crystal, space group, case, theory, remark, result
gas-phase dissociative electron attachment e⁻ + Cu(acac)(py) → Cu(acac)⁻ + pyridine, -, "acac: acetylacetonato, py: pyridine", B2GP-PLYP-D3(BJ)//ωB97X-D3(BJ), not checked against measurements, thermochemical threshold energy at 0 K 1.18 eV
bilayer of CdI2-type ZnCl2 on PtS2 with parallel layers in AbC/AbC stacking, -, "sites labeled bottom to top, uppercase for anions and lowercase for cations, strained to the same lattice parameter", rev-vdW-DF2 with spin-orbit coupling, not checked against measurements, valence band maximum relative to the vacuum above (at 0.33 of the way from Γ to K) -6.231 eV; share of the valence band maximum on layer 1 from the bottom 96 %; share of the valence band maximum on layer 2 from the bottom 4 %; conduction band minimum relative to the vacuum above (at 0.46 of the way from Γ to M) -4.577 eV; share of the conduction band minimum on layer 1 from the bottom 98 %; share of the conduction band minimum on layer 2 from the bottom 2 %
H_i in the interfacial region of GeO2 on Ge(110), -, "on the a-GeO2 side, 0.9 Å from interface 2, bonds to O: 1 at charge +1, 1 at charge -1", TASK, "one site in one model; includes a wider rearrangement of the stack; the H stays a proton, with its electrons on the stack's own atoms; the same calculation in HSE06 missed its lab check", effective correlation energy U (charge 0) -0.52 eV
O2 Ru1, #136, "interstitial F (F_i) diffusion, along the fastest direction [001], p(F2) = 1 bar, assuming a dilute solution and no compound formation", PBEsol + harmonic transition-state theory on rescaled r²SCAN geometries and vibrations, "not checked against measurements; run without spin, though r2SCAN would give the crystal moments; one saddle of the network is mostly a move of host atoms, with an assumed prefactor; an unconverged hop may be higher; a lower path may have been missed", log10 of the permeability in atoms/(m s) (100 °C) -7.6; log10 of the permeability in atoms/(m s) (400 °C) 3.7; log10 of the permeability in atoms/(m s) (800 °C) 9.0
hydroxyl-terminated hexagonal La2O3(0001) with a surface OH density of 10.0 nm⁻², -, "surface O atom (bonded to H and 3 La; 0.3 Å below the adsorbate-free surface's top heavy atom) beside the adsorbed product of the step O-H* + TaCl5 → O-TaCl4* + HCl, areal coverage of 0.83 per square nanometer", r²SCAN ΔSCF on r²SCAN+rVV10 geometries, "its lab check passed, but had no case like this; one of several forms of this termination; the surface is metastable, as it has a lower form; the product may have lower forms; a little less sure, as it converged slowly", "core-level O 1s binding energy (from the vacuum level of the adsorbate-free surface, calibrated to one measured line) 534.18 eV"
"bare Si(100), with buckled dimers (p(2×2))", -, "gain peak (mostly the C-H stretch of CH3 bonded to N) in the infrared difference spectrum (after less before, reacting groups only, field normal to the surface, 20 cm-1 line width) of the step HfCp(NMe2)3 → Hf(C5H5)(NMe2)2* + NMe2*, 1.2 nm² cell", r²SCAN+rVV10, not checked against measurements; the product may have lower forms, "infrared intensity gained (per cell, as that of one line of the same height) 27 km/mol"
wurtzite AlN, -, "nearest-neighbor Si_Al–Y_Al pair, defect charge 0, C1 point symmetry", PBEsol at r²SCAN's lattice, -, mean distance from Si to 3 N neighbours (for the defect's Si) 1.793 Å
zincblende GaAs, -, "nearest-neighbor Ga_As–Si_As pair, charge -1, Cs symmetry, atom: the defect's Si, with 4 Ga as neighbours", DFT-r2SCAN, the structure may be metastable in r2SCAN; a nearby empty level may soften the modes too much, "single-atom (Einstein) wavenumber (stiffest axis, with all other atoms held) 353 cm-1; single-atom (Einstein) wavenumber (middle axis, with all other atoms held) 339 cm-1; single-atom (Einstein) wavenumber (softest axis, with all other atoms held) 294 cm-1"
amorphous In-Zn oxide (In:Zn = 5:1), -, "O atom (bonded to 3 In and 1 Zn; to 4 In without the defect; 2.80 Å from the defect) at an O vacancy holding one H (charge +1; as H on metal; the missing O was bonded to 1 In and 2 Zn; nearest metals Zn at 1.8 Å, Zn at 1.9 Å, In at 2.0 Å, In at 3.2 Å and In at 3.7 Å)", HSE06 on r²SCAN geometries, such values missed their lab check; a learned potential made the glass, quadrupole coupling C_Q of ¹⁷O -2.82 MHz
N1 Ta1, #189, "ε phase, tension parallel to [0001] under uniaxial-stress conditions", DFT-r2SCAN, -, "transverse strain (perpendicular to the load and to [2-1-10], at 15% tensile strain) -2.9 %; transverse strain (perpendicular to the load and to [2-1-10], at 17.5% tensile strain) -3.2 %"
a-GaZnO (Ga:Zn = 1:2), -, "Zn atom (bonded to 4 O; 3.77 Å from the defect) at an O vacancy with one H 2.8 Å away (charge -1; as H on metal; the missing O was bonded to 3 Ga; the metals nearest to the vacant site are Ga at 1.5 Å, Ga at 1.6 Å, Ga at 2.5 Å, Zn at 3.3 Å and Zn at 3.7 Å)", DFT-r2SCAN, "not checked against measurements; a learned potential made the glass; metals trap two of the electrons, and in HSE06 such forms are almost never as stable as charge +1; without the cell's charged background, about 0.2 eV higher per unit of positive charge; with the core hole its sign may differ", initial-state Zn 1s binding-energy shift (relative to its element's mean in the defect-free film) -0.12 eV; initial-state Zn 1s binding-energy shift (relative to the same atom without the defect) 0.15 eV
the reaction COOH* → CO* + OH* on Al/Cu-terminated θ-CuAl2(101), -, -, optB88-vdW//rev-vdW-DF2, the same calculation in rev-vdW-DF2 missed its lab check; the saddle is mainly another motion than the bond's breaking, activation barrier from the adsorbed reactant 0.64 eV